[HSE06] Ru3Te8 in R-3: calculated largest energy gap near the Fermi level = 0.201 eV, calculated gap between the highest occupied and lowest unoccupied levels = 0.000 eV
[HISS] CuSr2O2Cl2 in #139, neutral oxygen vacancy, supercell size: 35 atoms: density of states within about 0.4 eV of the Fermi energy = 0.068 states/eV per atom
[HSE06] Al3GaAs2Sb2(11-20) surface in #156, 6.3 Å thin film: calculated lowest direct band-gap energy E_dir = 1.211 eV
[MACE-MPA-0 (machine-learned potential)] Hg2Cd3SeTe4 in #44: isotropic shear modulus μ (Hill approximation) = 12.65 GPa, VRH-averaged elastic modulus E = 33.84 GPa, νH = 0.338, polycrystalline longitudinal sound velocity = 2.886 km/s, speed of sound (shear waves, polycrystal) = 1.429 km/s, θD from elastic constants = 145.2 K
[HSE06] CoRu5MoW in #38, palladium atom occupying a cobalt lattice site, on 1 of 4 sublattice sites: substitution energy = -1.0 eV
[MACE-MPA-0 (machine-learned potential)] BiInRbH in #160, antimony atom occupying a bismuth lattice site, on 1 of 8 sublattice sites: substitution energy = -0.2 eV
[TASK] ZrS2Br2, Cl substituting for Br in a sheet, 25% Cl (remark: doubtful: the result may have an error that comes from the set-up or the analysis): conduction band minimum below the vacuum level = 4.2 eV
[r²SCAN] Ni9Y2La in #12, palladium atom occupying a nickel lattice site (site 3 of 3), on 1 of 27 sublattice sites: cell parameter a = 8.706 Å, lattice constant b = 4.964 Å, length of lattice vector c = 8.600 Å, average of the 7 shortest interatomic distances from the doping site = 2.584 Å, atomic volume change ΔΩ/Ω0 = 1.095 %
[PBEsol] Pd5Sn in R32, (10-10) surface, 5.5 Å film: surface energy γ = 1.8 J/m^2
[r²SCAN] In4IrSr in #51: density of states within about 0.4 eV of the Fermi energy = 0.277 states/eV per atom
[HSE06] TaCo2Ga in Fm-3m, (110) surface, 4.2 Å film: total magnetic moment per atom = 0.5 μB per atom
[r²SCAN+rVV10] Ta2VO6 in P42/mnm, (100) surface, 4.8 Å film (remark: not the ground state): IP = 5.6 eV